First-principles data

crystal & symmetry & system & functional & computed widest gap near the Fermi level [eV] & computed gap between filled and empty levels [eV] \\
\hline
AgPbSeF & P4/nmm & neutral H interstitial (Hᵢ), 32-atom supercell & hybrid DFT (HSE06) & 1.772 & 0.000 \\